Q: What does r2SCAN meta-GGA give for Na substituting for Fe (next to 4 Fe and 4 Ge) in Fe3Ge (space group Fm-3m) (1 in 24)?
A: The DOS within ~0.4 eV of E$_{F}$ is 0.652 states/eV per atom, the degree of spin polarisation around E$_{F}$ is -48.30 %, the net magnetic moment of the simulation cell (spin only) is 56.37 μB and the maximum local spin moment is 2.768 μB.

Q: What does r2SCAN meta-GGA give for the (101) surface of Sc5CoAg4 (space group P4/mmm) (9.6 Å film)?
A: The surface energy σ is 1.50 J/m^2.